First-principles data

With r2SCAN+rVV10, we obtain for the reaction Si3H8(g) → SiH(SiH3)2* + H* (dissociative adsorption) at neighbouring atoms of two dimers in one row (bare Si and bare Si) on clean Si(001)-(2×1) (surface cell area 2.36 nm²) a Si-Si distance at the transition state (a bond that the reaction forms) of 2.96 Å, a H-Si distance at the transition state (a bond that the reaction forms) of 1.71 Å, a Si-H distance at the transition state (a bond that the reaction breaks) of 1.72 Å and a lower bound on the transition state's imaginary frequency of 91 cm-1. Calculations on the reaction SiH2Cl2(g) → SiHCl2* + H* (dissociative adsorption; SiHCl2 goes to the Si atom and H to the Ge atom) at the two atoms of one dimer (bare Si and bare Ge) on bare Si₀.₅Ge₀.₅(001)-2×1 surface, epitaxially strained to silicon (−2.0%) (surface cell area 2.36 nm²) with r2SCAN+rVV10 (remark: one random arrangement of the alloy) yield a Si-Si distance at the transition state (a bond that the reaction forms) of 2.71 Å, a H-Ge distance at the transition state (a bond that the reaction forms) of 1.76 Å, a Si-H distance at the transition state (a bond that the reaction breaks) of 1.62 Å and a lower bound on the transition state's imaginary frequency of 85 cm-1. With r2SCAN+rVV10, we obtain for the reaction SiHCl3(g) → SiHCl2* + Cl* (dissociative adsorption) at the two atoms of one dimer (bare Si and bare Si) on H-passivated Si₀.₇₅Ge₀.₂₅(001)-2×1, except at the reaction site, pseudomorphic to Si with −1.0% in-plane strain (surface cell area 2.36 nm²) (remark: one random arrangement of the alloy) a Si-Si distance at the transition state (a bond that the reaction forms) of 3.08 Å, a Cl-Si distance at the transition state (a bond that the reaction forms) of 2.40 Å, a Si-Cl distance at the transition state (a bond that the reaction breaks) of 2.17 Å and a lower bound on the transition state's imaginary frequency of 100 cm-1.